Formula & Space group & Functional & Remark & Net moment [μB per atom] \\
\hline
WO3 & Pbcm & HSE06 hybrid DFT & - & 0.00 \\
Sm2ZrS5 & Pnma & r2SCAN meta-GGA & 4f moments left out & 0.00 \\
sodium calcium hafnium telluride Na2CaHfTe4 & P2/m & r2SCAN meta-GGA & - & 0.00 \\
trigonal Ni$_2$Sn$_4$Te & P$\bar{3}$m1 & r2SCAN meta-GGA & - & 0.00 \\
Be2SiO4 & I-42d & r2SCAN meta-GGA & - & 0.00 \\
tetragonal La$_5$IrS$_4$ & I4/m & r2SCAN meta-GGA & - & 0.00 \\
CaGd3N4 & Pm-3m & r2SCAN meta-GGA & - & 2.50 \\
Cs2Li2CuGaS4 & Ibam & r2SCAN meta-GGA & - & 0.00 \\
rhombohedral LuY$_5$ZrN$_6$F$_2$ & R3m & r²SCAN+rVV10 & - & 0.00 \\
Ba4Bi2O & I4mm & r²SCAN+rVV10 & - & 0.00 \\
BaAu2O2 & I41/amd & r²SCAN+rVV10 & - & 0.00 \\
NbPt & Pmmn & r2SCAN meta-GGA & - & 0.00 \\
orthorhombic BaIrGa$_3$ & Imma & r2SCAN meta-GGA & - & 0.00 \\
tetragonal Ta$_3$Co$_2$Hg$_2$ & I4/mmm & r2SCAN meta-GGA & - & 0.00 \\
Ba2LuGaSe5 & Cmc21 & HSE06 hybrid DFT & - & 0.00 \\
Ti3BeGe4Sb2 & P4/nmm & r2SCAN meta-GGA & - & 0.00 \\
CeZr3C2N2 & R-3m & r2SCAN meta-GGA & the magnetic order is undecided & 0.00 \\
cubic Ti$_4$Ir$_7$Ge$_6$ & Im$\bar{3}$m & r2SCAN meta-GGA & - & 0.00 \\
hexagonal Sr$_5$V$_3$O$_{13}$ & P$\bar{6}$ & r²SCAN+U & - & 0.00 \\
Mg2Pd6Si & Fm-3m & r2SCAN meta-GGA & - & 0.00 \\
InReO5 & I-4 & r2SCAN meta-GGA & - & 0.00 \\
tetragonal Ag$_8$PbMg$_{16}$ZnGa$_6$S$_{32}$ & P$\bar{4}$2m & r²SCANh & - & 0.00 \\
B7AsO12 & P21/c & r2SCAN meta-GGA & - & 0.00 \\
cubic Th$_3$N$_4$ & I$\bar{4}$3d & HSE06 hybrid DFT & - & 0.00 \\
trigonal CoRuCu & P3m1 & r2SCAN meta-GGA & the magnetic order is undecided & 0.00 \\
Na2LiPd2 & I4/mmm & r2SCAN meta-GGA & - & 0.00 \\
rhombohedral Rb$_3$AuSe$_2$ & R$\bar{3}$c & r²SCAN+rVV10 & - & 0.00 \\
tetragonal Pd$_7$SnSi$_2$ & I4/mmm & r2SCAN meta-GGA & - & 0.00 \\
tetragonal Pd$_2$Cu$_{10}$AgAu$_{11}$ & P$\bar{4}$m2 & r2SCAN meta-GGA & - & 0.00 \\
monoclinic PtSO$_4$ & C2/c & r2SCAN meta-GGA & - & 0.00 \\
cubic Bi$_3$Rh$_3$O$_{11}$ & Pn$\bar{3}$ & r2SCAN meta-GGA & the magnetic order is undecided & 0.00 \\
ScGa3O6 & Cm & r2SCAN meta-GGA & - & 0.00 \\